[AM05] CoSnF6 in R-3, rhombohedral: largest spin moment on one atom = 2.569 μB
[DFT (LDA)] Cu2MnSn in Fm-3m, cubic, parallel spin configuration: largest spin moment on one atom = 3.345 μB [expt.: Cu2MnSn (Heusler, Fm-3m): ordered moment 4.1 μB (for Mn)]
[ωB97X] O in P42/mnm, tetragonal, at 4.5 GPa: largest spin moment on one atom = 0.837 μB
[r2SCAN+SOC] C8H32B6CrO2 in P21/c, monoclinic (remark: not the ground state; doubtful: the run may have ended in a false, metastable or unconverged electronic or spin state): largest spin moment on one atom = 1.989 μB, largest orbital moment on one atom, in size = 0.009 μB
[rVV10] C14H24N2NiO15P4 in C2/c, monoclinic, at 0.5 GPa: largest spin moment on one atom = 1.591 μB
[DFT (r2SCAN)] MnV5B8 in C2, -1.5% biaxial strain in the (100) plane (remark: doubtful): largest spin moment on one atom = 2.145 μB
[DFT (r2SCAN)] Rb2CoF6 in Fm-3m, cubic, constrained to the Cs2CoF6 lattice: largest spin moment on one atom = 3.462 μB
[DFT (PBEsol)] MnB2GeO6 in R-3, spins alternating (10-10) planes: largest spin moment on one atom = 4.355 μB, energy relative to the ferromagnetic start = -5.75 meV per Mn atom